Simulation summary

Calculations on the Cu2Pt3 (110) surface in P4/m, no. 83 (12.9 Å thick) with hybrid DFT (HSE06) yield an electron work function of 4.90 eV.
With DFT (r2SCAN), we obtain for the Zr2Se (11-20) surface in P63/mmc, no. 194 (5.2 Å thick) an electron work function of 3.59 eV.